DFT results

1. Co5Fe7NiPt (space group P4mm): DFT-PBEsol density of states within about 0.4 eV of the Fermi level 0.952 states/eV per atom, spin polarisation near the Fermi level -61.69 %, largest spin moment on one atom 2.778 μB